Calculations on Mn diffusion along the Σ19 (331)[1-10] symmetric tilt grain boundary in fcc Cu with r²SCAN (remark: this method missed its lab check) yield a segregation energy from the energetically most favorable site in bulk copper (negative if exothermic) of -0.22 eV.